First-principles data

Q: What does r2SCAN meta-GGA give for O substituting for N (site 2 of 2) in Hf4InN3 (P63/mmc) (1 in 18)?
A: The a is 3.213 Å, the unit-cell edge length c is 25.32 Å, the mean distance between the dopant and its 6 nearest neighbours is 2.301 Å and the change in cell volume per atom is 0.079 %.

Q: What does r2SCAN meta-GGA give for a Ru substitutional on Mn in rubidium sodium manganese oxide Rb2NaMnO4 (No. 11) (1/4 substitution)?
A: The a is 5.974 Å, the b lattice parameter is 5.990 Å, the unit-cell edge length c is 7.885 Å, the mean distance between the dopant and its 4 nearest neighbours is 1.825 Å and the change in cell volume per atom is 1.959 %.

Task: estimate the r2SCAN meta-GGA result for a Zn substitutional on Pd in Pd-Ni-Sn compound PdNi2Sn (No. 123) (1/8 substitution).
Answer: a 3.866 Å, unit-cell edge length c 3.671 Å, mean distance between the dopant and its 12 nearest neighbours 2.659 Å and change in cell volume per atom -0.255 %

Task: estimate the rVV10 result for a Pt substitutional on Se (site 2 of 2) in gallium selenide (GaSe) (No. 187) (Pt doping level: 6.25%).
Answer: a 3.842 Å, unit-cell edge length c 15.68 Å, mean distance between the dopant and its 3 nearest neighbours 2.481 Å and change in cell volume per atom -2.278 %